First-principles data

Compound & Symmetry & Case & Method & Remark & CBM effective mass [mₑ] \\
\hline
CsICl6 & R-3 & -4.5% biaxial strain in the (0001) plane & TASK & doubtful & 1.94 \\